DFT results

With hybrid DFT (HSE06), we obtain for BaLa2GeSe2 (P-3m1, No. 164) a computed minimum direct band gap of 0.28 eV, a crystallographic density D_x of 5.59 g/cm³ and a decomposition energy (negative if stable) of 29 meV atom⁻¹.
With hybrid DFT (HSE06), we obtain for Li3(O2)F (R-3m, No. 166) a computed minimum direct band gap of 4.76 eV.
Calculations on Co4Sn3Ge3Te6 (R-3, No. 148) with hybrid DFT (HSE06) yield a computed minimum direct band gap of 1.11 eV.
With hybrid DFT (HSE06), we obtain for KAlO2 (Pna21, No. 33) a computed minimum direct band gap of 5.77 eV.
Calculations on Na16Tl4GeTe12 (I23) with hybrid DFT (HSE06) yield a computed minimum direct band gap of 1.17 eV, a crystallographic density D_x of 4.54 g/cm³ and a decomposition energy (negative if stable) of 88 meV atom⁻¹.
With DFT (r2SCAN), we obtain for CdGa4ON4 (P3m1, No. 156) (spin-unpolarized) a computed minimum direct band gap of 0.91 eV.
Calculations on Li2Al4NbVN8 (P21, No. 4) with hybrid DFT (HSE06) yield a computed minimum direct band gap of 3.05 eV.
With hybrid DFT (HSE06), we obtain for Sr3Al2Si3O12 (Ia-3d, No. 230) a computed minimum direct band gap of 6.41 eV.